Simulation summary

Within HSE06, a substitutional Au atom complexed with an interstitial vanadium atom in diamond cubic Si (charge +2, spin 1, about C2v symmetry, nucleus: Si with 3 Si at 2.35 to 2.39 Å, 1 V at 2.45 Å and 1 Au at 2.48 Å, 2.45 Å from the atom with the most spin, mean of 2 alike) (remark: the isotropic part lacks core polarization) is found to have a weakest principal silicon-29 hyperfine coupling of 37.0 MHz, a median-magnitude eigenvalue of A(²⁹Si) of 37.9 MHz and a ²⁹Si principal hyperfine coupling constant of largest magnitude of 64.1 MHz.